tetragonal SrGdCoO₄ in I4mm, No. 107 | DFT-HSE06 | theoretical minimum direct band gap 3.15 eV
Rb4PbO3 in Pbca | DFT-HSE06 | theoretical minimum direct band gap 3.22 eV | bandgap calculated with spin–orbit coupling (SOC) 3.18 eV | theoretical minimum direct band gap with spin-orbit coupling 3.22 eV
C5H5NICl in P21/m | DFT-HSE06 | theoretical minimum direct band gap 3.09 eV | bandgap calculated with spin–orbit coupling (SOC) 2.83 eV | theoretical minimum direct band gap with spin-orbit coupling 2.86 eV
cubic Ra₂SrTeO₆ in Fm-3m, No. 225 | DFT-r2SCAN | theoretical minimum direct band gap 3.98 eV | bandgap calculated with spin–orbit coupling (SOC) 3.99 eV
orthorhombic CsNiScF₆ in Imma, No. 74 | r²SCAN+U | theoretical minimum direct band gap 4.99 eV
orthorhombic C₅H₅CuN₃O₅ in Pnma, No. 62 | DFT-HSE06 | theoretical minimum direct band gap 3.79 eV
monoclinic SrSO₄ in P2₁/c, No. 14 | DFT-HSE06 | theoretical minimum direct band gap 8.02 eV | bandgap calculated with spin–orbit coupling (SOC) 8.02 eV
monoclinic Na₃V(AsO₄)(CO₃) in P2₁/m, No. 11 | r²SCAN+U | theoretical minimum direct band gap 1.52 eV
triclinic C₁₃H₁₅ClN₄O₃ in P1, No. 1 | DFT-HSE06 | theoretical minimum direct band gap 4.59 eV | bandgap calculated with spin–orbit coupling (SOC) 4.57 eV
orthorhombic CaAg₂GeSe₄ in Pmn2₁, No. 31 | r²SCAN+rVV10 | theoretical minimum direct band gap 1.31 eV
tetragonal CsTl₂Br₂Cl in I4/mmm, No. 139 | DFT-HSE06 | theoretical minimum direct band gap 3.55 eV | bandgap calculated with spin–orbit coupling (SOC) 3.24 eV | theoretical minimum direct band gap with spin-orbit coupling 3.24 eV
LiSnBr3 in Cmc21 | DFT-HSE06 | theoretical minimum direct band gap 3.65 eV | bandgap calculated with spin–orbit coupling (SOC) 3.40 eV | theoretical minimum direct band gap with spin-orbit coupling 3.46 eV
trigonal CsPd₂Te₃ in P-3m1, No. 164 | DFT-HSE06 | theoretical minimum direct band gap 1.01 eV | bandgap calculated with spin–orbit coupling (SOC) 0.73 eV | theoretical minimum direct band gap with spin-orbit coupling 0.79 eV
Cu2ZnSiSeS3 in Cm | DFT-HSE06 | theoretical minimum direct band gap 2.28 eV | bandgap calculated with spin–orbit coupling (SOC) 2.28 eV
Ag2SnSiS4 in Pmn21 | DFT-HSE06 | theoretical minimum direct band gap 2.71 eV | bandgap calculated with spin–orbit coupling (SOC) 2.39 eV | theoretical minimum direct band gap with spin-orbit coupling 2.69 eV
orthorhombic KGeON in Pca2₁, No. 29 | DFT-HSE06 | theoretical minimum direct band gap 4.47 eV | bandgap calculated with spin–orbit coupling (SOC) 4.47 eV